Calculations on ZnCdIn4Se8 (C2) with PET-MAD-S 1.6+D3(BJ) (machine-learned potential) yield a volume per atom of 27.7 Å3/atom.
With PET-OMat-S (machine-learned potential), we obtain for the (100) surface of Ruddlesden–Popper Cs2CdCl4 (I4/mmm) (8.1 Å film) a surface energy per unit area of 0.15 J m⁻².
With PBE+D3(BJ), we obtain for the neutral point defect Se_S (site 5 of 5) in Mg3Zn3S5Se (#156) (36-atom cell, from the pure elements) (remark: doubtful: it includes the strain energy of another functional's geometry) an energy of formation of 0.41 eV.
Calculations on a sheet of MoSe2 with WC yield a computed largest energy gap near the Fermi level of 1.607 eV and a computed gap between the highest occupied and lowest unoccupied levels of 1.607 eV.
Calculations on the point defect Ge_P (site 1 of 3) in In6P5As (#21) (10% Ge) with r²SCAN (remark: doubtful) yield a M_tot per cell of 0.222 μB and a max. atomic spin moment m_s of 0.055 μB.
Calculations on the (010) surface of GeSiO4 (Cmmm) (15.3 Å film) with rSCAN yield an ionisation energy of 8.09 eV.
With PBE, we obtain for the (100) surface of rutile-type ZrO2 (P42/mnm) (9.8 Å film) an electron affinity of 3.63 eV. In experiments on ZrO2 (phase not stated), the electron affinity is 2.5 eV.
Calculations on In9Ga3Se9Te2S (#157) with MACE-MPA-0+D3(BJ) (machine-learned potential) yield a volume per atom of 29.2 Å3/atom.
With HSEsol, we obtain for a nanosheet of BiAlS3 (#156) (3 layers) (remark: doubtful: the step to a band edge, which was taken from another method's bands, may not hold here) a workfunction of 3.44 eV.
With PBE, we obtain for Ga4SbAs3 (P-43m) a ρ of 5.136 g/cm^3, an average nearest-neighbor distance of 2.529 Å, a cell length a of 5.870 Å, a mean bond length at the As site for 4-fold coordination of 2.515 Å and a mean bond length at the Sb site for 4-fold coordination of 2.625 Å.
With PBE, we obtain for the point defect Nb_Zr in cubic perovskite calcium zirconate (25% Nb) a computed largest energy gap near the Fermi level of 2.970 eV and a computed gap between the highest occupied and lowest unoccupied levels of 0.000 eV.
Calculations on the point defect Se_F in Ta2F (#69) (1 in 12) with r²SCAN+D3(BJ)-ATM yield an average DOS within approximately ±0.4 eV of the Fermi level of 0.631 states/eV per atom.
Calculations on the point defect O_B in manganese diboride (#191) (1 in 16) with PBEsol yield a cell length a of 2.992 Å, a length of lattice vector c of 2.894 Å, a mean distance between the dopant and its 3 nearest neighbours of 1.689 Å and a per-atom volume change ΔV/V_0 of 1.604 %.
With r²SCAN+D3(BJ), we obtain for Ga2Al2GeO8 (#12) (remark: doubtful: it includes the strain energy of another functional's geometry) an enthalpy of formation of -2.53 eV per atom.
Calculations on bcc tantalum (001) (5.0 Å film) with PBE yield an average DOS within approximately ±0.2 eV of the Fermi level of 0.810 states/eV per atom.
With AM05, we obtain for Ba4Sn2TiRuO12 (#139) a net magnetic moment μ of 0.10 μB per atom.
With PBEsol, we obtain for the (11-20) surface of GaAlAs2 (P3m1) (6.0 Å film) an electron affinity of 4.55 eV.
With PBEsol, we obtain for orthorhombic ruthenium diboride (100) (4.3 Å film) (remark: doubtful) a workfunction of 5.01 eV.
Calculations on the (11-20) surface of Cd4SSeTe2 (R3m) (8.8 Å film) with r²SCAN yield a surface energy per unit area of 0.26 J m⁻².
Calculations on a nanosheet of indium(III) bromide (#12) (1 layer) with LDA yield an ionisation energy of 7.10 eV.
Calculations on Ga3AlIn2N6 (#157) with PBEsol yield a directionally averaged hole effective mass (harmonic mean) of 0.388 m_e, a shear modulus (VRH average) of 85.39 GPa, an E_Hill of 219.3 GPa, a largest normal-mode wavenumber at the simulation cell's Brillouin-zone center of 721.9 1/cm, an enthalpy of mixing ΔH_mix from the P3m1 end members GaAlN2 and GaInN2 of -16.33 meV/atom and a ν_VRH of 0.284.
With LDA, we obtain for a (11-20) film of CoFe (about 9 Å thick, with Mo for the outermost Fe) (remark: doubtful) a workfunction of 4.44 eV.
With PBEsol, we obtain for the point defect Zn_Ga (site 1 of 2) in In2GaN3 (#156) (1 in 6) a cell length a of 3.415 Å, a length of lattice vector c of 16.64 Å, a mean distance between the dopant and its 4 nearest neighbours of 2.096 Å and a per-atom volume change ΔV/V_0 of -0.085 %.
Calculations on the (11-20) surface of LuY2Ni3Sb3 (P3m1) (9.0 Å film) with HSE06 yield a computed E_gap of 0.48 eV.
Calculations on GaAl4PAs4 (11-20) (#160) (8.0 Å film) with PBEsol+D3(BJ)-ATM yield a surface energy per unit area of 1.04 J m⁻².
Calculations on D019 Mg3Sn with PET-MAD-S 1.6 (machine-learned potential) yield a volume per atom of 22.3 Å3/atom.
With PBE, we obtain for LiCaZr2Pt12 (#139) an average DOS within approximately ±0.4 eV of the Fermi level of 0.690 states/eV per atom and an enthalpy of mixing ΔH_mix from the P4/mmm end members CaZrPt6 and LiZrPt6 of 16.32 meV/atom.
Calculations on a (001) film of FeSi (about 9 Å thick, with Pd for the outermost Fe) with PBE (remark: doubtful) yield a workfunction of 4.39 eV.
With vdW-DF-cx, we obtain for the point defect Pb_Mo (site 1 of 2) in TaNbMo2P4 (#38) (1 in 6) an average DOS within approximately ±0.4 eV of the Fermi level of 0.449 states/eV per atom.
With r²SCAN, we obtain for zinc sulfide (001) (#136) (3.8 Å film) an average nearest-neighbor distance of 2.197 Å, an extent of the slab's atomic coordinates along the surface normal of 2.259 Å and a shortest interatomic distance of 2.197 Å.
Calculations on In2AlPAs2 (010) (#8) (4.2 Å film) with PBE yield an electron affinity of 3.57 eV.
With HSE06@PBE, we obtain for a sheet of HgSbS3 an electron affinity of 4.63 eV.